With HISS, we obtain for substitutional aluminum on the tin site in SnZrHf2Se8 in P3m1, trigonal (substitution level 1/4) (remark: doubtful) a net spin moment of the cell of 1 μB.
With HSE, we obtain for SnAl4SiTe2 in I-4, tetragonal a volume of 28.2 Å³ per atom.
With r²SCAN, we obtain for the (110) surface of Ca3SnSe4 in P4/mmm (8.8 Å film) a calculated band gap of 1.03 eV.
Calculations on a neutral Sn vacancy in Pt6PdSn in P4/mmm (32-atom cell) with HSE yield a density of states within about 0.4 eV of the Fermi level of 0.787 states/eV per atom.
With r²SCAN+D3(BJ)-ATM, we obtain for AgPdSrAs2 in P4/nmm, tetragonal a formation energy of -0.74 eV per atom.
Calculations on substitutional arsenic on the phosphorus site (next to 4 In) in AlIn4P4Sb in I-4m2, tetragonal (substitution level 1/12) with DD-RSH-CAM+SOC yield a calculated widest gap near the Fermi level of 0.735 eV and a calculated gap between filled and empty levels of 0.735 eV.
With PET-OMAD-S (machine-learned potential), we obtain for GaPd6CaSr in Cm, monoclinic a formation energy of -0.59 eV per atom.
Calculations on Nb4LaLi3O12 in Im-3, cubic with HSE yield a density of states within about 0.4 eV of the Fermi level of 0.158 states/eV per atom.
With GGA-PBEsol, we obtain for substitutional manganese on the tungsten site (next to 6 Mo and 2 W) in MoW2 in C2/m, monoclinic (substitution level 1/16) a density of states within about 0.4 eV of the Fermi level of 0.579 states/eV per atom, a spin polarisation near the Fermi level of 13.00 %, a net spin moment of the cell of 2.044 μB and a largest spin moment on one atom of 2.307 μB.
With rMS-RPBEl, we obtain for a thin (100)-oriented layer of AuGeTe4 (approximately 10 Å thick, indexed in the ordered unit cell, with Se on the outermost Te sites) a work function of 5.29 eV.
With r²SCAN, we obtain for substitutional germanium on the platinum site (site 1 of 2) in AlPt3 in I4/mcm, tetragonal (substitution level 1/24) a lattice constant a of 5.527 Å, a lattice constant c of 7.706 Å, a mean distance from the doped site to its 12 nearest neighbours of 2.749 Å and a change in volume per atom of -0.289 %.
Calculations on the (10-10) Sc2GeS surface in R-3m, rhombohedral (6.4 Å thick film) with HSE yield a density of states within about 0.2 eV of the Fermi level of 0.457 states/eV per atom.
With TASK, we obtain for AlAgPdPt in P4mm, tetragonal a density of states within about 0.4 eV of the Fermi level of 0.240 states/eV per atom.
With HSE06+D3(BJ), we obtain for MoTaS3Se in Pmc21, orthorhombic a calculated band gap of 0.00 eV.
With r²SCAN, we obtain for a neutral Zr vacancy in ZrCoPt2 in P4/mmm (32-atom cell) a density of states within about 0.4 eV of the Fermi level of 0.441 states/eV per atom, a spin polarisation near the Fermi level of -61.68 %, a net spin moment of the cell of 10.74 μB and a largest spin moment on one atom of 1.810 μB.
Calculations on the (001) AuRa2O3 surface in Immm, orthorhombic (20.1 Å thick film) with r²SCAN yield a mean distance to the nearest neighbour of 2.323 Å, a distance between the film's outermost nuclei of 17.66 Å and a shortest distance between two atoms of 2.057 Å.